Sn$_2$Rh$_3$Y [P6mm] | vdW-DF3-opt2 | density of states within about 0.4 eV of the Fermi level 0.343 states/eV per atom
VCo3 [Pm-3m], As substituting for V, 1 in 8 | r²SCAN+SOC | density of states within about 0.4 eV of the Fermi level 0.817 states/eV per atom
Ca9In3O2 [P-3m1] | r2SCAN meta-GGA | density of states within about 0.4 eV of the Fermi level 0.658 states/eV per atom
rock-salt cadmium monoxide, Te substituting for Cd, doped with 25% tellurium | DFT (PBEsol) | density of states within about 0.4 eV of the Fermi level 0.307 states/eV per atom
Al$_{10}$CuCoW$_4$ [P4/mmm] | DFT (PBEsol) | density of states within about 0.4 eV of the Fermi level 0.352 states/eV per atom | spin polarisation near the Fermi level -36.78 % | largest spin moment on one atom 1.228 μB
MnPd5As [P4/mmm] | r²SCAN+rVV10 | density of states within about 0.4 eV of the Fermi level 0.303 states/eV per atom | spin polarisation near the Fermi level 26.34 % | largest spin moment on one atom 4.323 μB
Ti$_5$Se$_4$ [I4/m] | DFT-LDA | density of states within about 0.4 eV of the Fermi level 0.791 states/eV per atom
TaHf$_2$VC$_4$ [R$\bar{3}$m] | HISS | density of states within about 0.4 eV of the Fermi level 0.241 states/eV per atom
Zr6PtGe2 [P31m], neutral Zr vacancy (4-fold site), 27-atom cell | r²SCAN+SOC | density of states within about 0.4 eV of the Fermi level 0.880 states/eV per atom
infinite-layer CuSrO$_2$ | r²SCAN+SOC | density of states within about 0.4 eV of the Fermi level 0.177 states/eV per atom
double perovskite OsNiBa$_2$O$_6$, Rb substituting for Ba, 1 of 8 replaced | DFT (PBEsol) | density of states within about 0.4 eV of the Fermi level 0.554 states/eV per atom | spin polarisation near the Fermi level 27.70 % | net spin moment of the cell 13.83 μB | largest spin moment on one atom 1.582 μB
Co$_8$TiLi$_3$Si$_4$ [Pm$\bar{3}$m] | r2SCAN meta-GGA (remark: doubtful) | density of states within about 0.4 eV of the Fermi level 0.289 states/eV per atom
Pt$_3$TaSe$_8$ [P$\bar{3}$m1] | DFT-LDA | density of states within about 0.4 eV of the Fermi level 0.284 states/eV per atom
CoPtNiSi3 [R3m], neutral Pt vacancy, 24-atom cell | mBEEF | density of states within about 0.4 eV of the Fermi level 0.477 states/eV per atom
Ni$_7$Nb [P$\bar{6}$m2], neutral Nb-on-Ni antisite defect (site 3 of 3), 24-site supercell | r2SCAN meta-GGA (remark: doubtful: the average over energy may be far from the value at the Fermi level itself, and can even change the other way) | density of states within about 0.4 eV of the Fermi level 1.025 states/eV per atom
Pd$_6$MoTi [Pmm2] | r²SCAN+SOC | density of states within about 0.4 eV of the Fermi level 0.638 states/eV per atom
Nb$_2$ScBa$_3$O$_9$ [P$\bar{3}$m1], neutral Ba vacancy (site 2 of 2), 45-site supercell | r2SCAN meta-GGA (remark: doubtful: the average over energy may be far from the value at the Fermi level itself, and can even change the other way) | density of states within about 0.4 eV of the Fermi level 0.156 states/eV per atom
Al$_3$Co$_3$Ti$_2$ [P4mm], Zn substituting for Al (12-fold site), 1 of 12 replaced | r2SCAN meta-GGA | density of states within about 0.4 eV of the Fermi level 0.582 states/eV per atom
CoFe$_5$ [P$\bar{3}$m1], Zn substituting for Fe (site 2 of 5), doped with 2.5% zinc | r2SCAN meta-GGA (remark: doubtful: the cells may be in different spin or electronic states, so their differences needn't come from the stated change) | density of states within about 0.4 eV of the Fermi level 1.002 states/eV per atom
ZnTi$_2$N MAX phase, Hg substituting for Zn, doped with 12.5% mercury | r²SCAN+D3(BJ)-ATM | density of states within about 0.4 eV of the Fermi level 0.488 states/eV per atom
AgAl [Fd-3m], Zn substituting for Al, 1 in 16 | r2SCAN meta-GGA | density of states within about 0.4 eV of the Fermi level 0.336 states/eV per atom
Al$_8$Fe$_4$La [I4/mmm], neutral Al vacancy (10-fold site), 26-site supercell | HISS | density of states within about 0.4 eV of the Fermi level 0.269 states/eV per atom | spin polarisation near the Fermi level -16.07 % | largest spin moment on one atom 2.842 μB
Ru$_2$TaTi$_3$ [P4/mmm], neutral Ru-on-Ti antisite defect (8-fold site), 24-site supercell | HSE06 hybrid DFT | density of states within about 0.4 eV of the Fermi level 0.558 states/eV per atom
Al$_7$Ga$_5$ [C2/m], neutral Ga vacancy (next to 10 Al and 2 Ga), 36-site supercell | DFT-LDA | density of states within about 0.4 eV of the Fermi level 0.399 states/eV per atom
Ir$_7$Nb$_5$ [Pmm2], Fe substituting for Ir (site 5 of 5), 1 of 14 replaced | HSEsol | density of states within about 0.4 eV of the Fermi level 0.622 states/eV per atom | spin polarisation near the Fermi level -0.72 % | net spin moment of the cell 4.471 μB | largest spin moment on one atom 3.277 μB
Ga$_3$PdMg$_2$ [P6$_3$/mmc], Cd substituting for Ga, 1 of 18 replaced | HSE03 | density of states within about 0.4 eV of the Fermi level 0.253 states/eV per atom
Cu3BiS4 [Pmn21], Sb substituting for Bi, 1 in 4 | DFT (PBEsol) | density of states within about 0.4 eV of the Fermi level 0.567 states/eV per atom
Hf7C3 [R-3m] | optB88-vdW | density of states within about 0.4 eV of the Fermi level 0.608 states/eV per atom
Ti3Pt [Pm-3n], Au substituting for Ti, 1 in 24 | HISS | density of states within about 0.4 eV of the Fermi level 0.640 states/eV per atom
PdPt$_4$Zr [Cmcm] | HSE06 hybrid DFT | density of states within about 0.4 eV of the Fermi level 0.445 states/eV per atom
Rh$_2$La$_3$C$_2$N$_3$ [I4/mmm], O substituting for C, 1 of 10 replaced | HSE06 hybrid DFT | density of states within about 0.4 eV of the Fermi level 0.199 states/eV per atom
Zr3Zn4Se [I4/mcm], In substituting for Zn, 1 in 16 | DFT (PBEsol) | density of states within about 0.4 eV of the Fermi level 0.490 states/eV per atom